Simulation summary

Compound, Symmetry, Case, Theory, Remark, Result
CaF2-type cobalt disilicide(111) surface, -, 12.3 Å film, PBE, -, average DOS within approximately ±0.2 eV of the Fermi level 0.523 states/eV per atom
Ti-Cd compound TiCd, #129, "(100) slab, 7.2 Å film", PBE, -, average DOS within approximately ±0.2 eV of the Fermi level 1.378 states/eV per atom
zirconium monosulfide (ZrS), #194, "(101̄0) slab, 11.6 Å film", r²SCAN+SOC, -, average DOS within approximately ±0.2 eV of the Fermi level 0.471 states/eV per atom
GeMoSi(110) surface, #107, 11.5 Å film, PBEsol, -, average DOS within approximately ±0.2 eV of the Fermi level 0.539 states/eV per atom
rock-salt scandium nitride(110) surface, #225, 7.9 Å film, AM05, -, average DOS within approximately ±0.2 eV of the Fermi level 0.136 states/eV per atom
strontium palladium platinum arsenide (SrPdPtAs₂), #129, "(110) slab, 6.6 Å film", PBEsol, -, average DOS within approximately ±0.2 eV of the Fermi level 0.673 states/eV per atom
TaInSe2, P-6m2, "(11-20) surface, 5.1 Å film", PBEsol, -, average DOS within approximately ±0.2 eV of the Fermi level 0.523 states/eV per atom
manganese nickel germanide (MnNi₂Ge₂), #63, "(001) slab, 5.0 Å film", PBEsol, -, average DOS within approximately ±0.2 eV of the Fermi level 1.008 states/eV per atom; spin polarization P close to the Fermi level -32.92 %; maximum site-projected spin moment 3.360 μB
indium(III) telluride (In₂Te₃), #166, -, r²SCAN+rVV10, -, average DOS within approximately ±0.2 eV of the Fermi level 0.222 states/eV per atom
PdCo2Si6, P-3m1, "(10-10) surface, 9.8 Å film", PBEsol, doubtful, average DOS within approximately ±0.2 eV of the Fermi level 0.437 states/eV per atom
phi-AgIn₂(101) surface, #140, 8.9 Å film, r²SCAN, doubtful, average DOS within approximately ±0.2 eV of the Fermi level 0.327 states/eV per atom
tetragonal rutile vanadium dioxide, -, -, PBE+U, -, average DOS within approximately ±0.2 eV of the Fermi level 0.578 states/eV per atom; spin polarization P close to the Fermi level 100 %; maximum site-projected spin moment 1.179 μB
hafnium titanium nitride (HfTiN), #65, -, LDA, -, average DOS within approximately ±0.2 eV of the Fermi level 0.459 states/eV per atom
Cu-Al compound Cu₂Al₃, #164, "(0001) slab, 10.0 Å film", PW91, doubtful, average DOS within approximately ±0.2 eV of the Fermi level 0.369 states/eV per atom
AsBi₂Ga₃(010) surface, #44, 19.4 Å film, PBEsol, -, average DOS within approximately ±0.2 eV of the Fermi level 0.043 states/eV per atom
manganese iron boride (MnFeB₂), -, "(100)-oriented slab, about 7 Å thick (on the ordered crystal's own axes), with Ru for the outermost Fe", PBE, -, average DOS within approximately ±0.2 eV of the Fermi level 0.418 states/eV per atom; spin polarization P close to the Fermi level -54.61 %; maximum site-projected spin moment 3.119 μB
Pt-Ni-Cu compound Pt₂Ni₃Cu, -, "(001)-oriented slab, about 12 Å thick ({101} on the underlying tetragonal axes), with Ir for the outermost Ni", LDA, -, average DOS within approximately ±0.2 eV of the Fermi level 1.469 states/eV per atom; spin polarization P close to the Fermi level -15.62 %; maximum site-projected spin moment 0.436 μB
Au, Fm-3m, "(311) surface, 6.2 Å film", PBEsol, -, average DOS within approximately ±0.2 eV of the Fermi level 0.312 states/eV per atom
titanium monosilicide (TiSi), #65, -, WC, -, average DOS within approximately ±0.2 eV of the Fermi level 0.565 states/eV per atom
Zr-Pd-Zn compound Zr₂PdZn, #123, "(110) slab, 4.8 Å film", PBE, -, average DOS within approximately ±0.2 eV of the Fermi level 1.514 states/eV per atom
platinum digermanide (PtGe₂), #58, "(010) slab, 9.4 Å film", PBE, -, average DOS within approximately ±0.2 eV of the Fermi level 0.566 states/eV per atom
CsCl-type RuTi(110) surface, -, 6.5 Å film, PBEsol, -, average DOS within approximately ±0.2 eV of the Fermi level 0.751 states/eV per atom
cobalt (Co), -, "(110)-oriented slab, about 9 Å thick, with Pd for the outermost Co", PBE, -, average DOS within approximately ±0.2 eV of the Fermi level 1.076 states/eV per atom; spin polarization P close to the Fermi level -68.16 %; maximum site-projected spin moment 1.815 μB
Janus PtSSe, -, "ultrathin sheet, 4 layers", r²SCAN, doubtful, average DOS within approximately ±0.2 eV of the Fermi level 0.124 states/eV per atom
Ti-W-Ni compound TiWNi₄, #12, "(100) slab, 3.9 Å film", WC, -, average DOS within approximately ±0.2 eV of the Fermi level 1.377 states/eV per atom
epsilon-Ag3Sn, Pmmn, "(100) surface, 7.2 Å film", PBE, -, average DOS within approximately ±0.2 eV of the Fermi level 0.303 states/eV per atom
Ru-Ga compound Ru₃Ga, #194, "(0001) slab, 4.3 Å film", PBE, -, average DOS within approximately ±0.2 eV of the Fermi level 1.142 states/eV per atom
iron selenide (FeSe), #129, "ultrathin sheet, 2 layers", LDA, doubtful, average DOS within approximately ±0.2 eV of the Fermi level 0.730 states/eV per atom
GeSiW(100) surface, #63, 9.3 Å film, PBEsol, -, average DOS within approximately ±0.2 eV of the Fermi level 0.526 states/eV per atom
Hf6C5, C2/m, "(110) surface, 14.0 Å film", PBEsol, -, average DOS within approximately ±0.2 eV of the Fermi level 0.359 states/eV per atom
NbS₂Se₂W, #8, "ultrathin sheet, 4 layers", r²SCAN+D3(BJ), -, average DOS within approximately ±0.2 eV of the Fermi level 0.461 states/eV per atom
molybdenum nickel silicide (MoNiSi), -, "(110)-oriented slab, about 10 Å thick (on the ordered crystal's own axes), with V for the outermost Mo", r²SCAN, -, average DOS within approximately ±0.2 eV of the Fermi level 0.726 states/eV per atom; spin polarization P close to the Fermi level 62.26 %; maximum site-projected spin moment 1.929 μB